{"compound": "ordered WSe1.25Te0.75", "space_group": "Cm", "system": "biaxial ε∥ = +2.4%, (100) plane", "method": "r2SCAN+rVV10", "calculated lowest direct bandgap [eV]": 1.039}